r²SCAN predicts that the (110) facet of Cu₂BeSnS₄ (space group I4̄, tetragonal) has an E_surf of 0.87 J m-2.

r²SCAN gives the (100) facet of Tl₂SiO₅ (space group Pnnm, orthorhombic) an E_surf of 0.63 J m-2.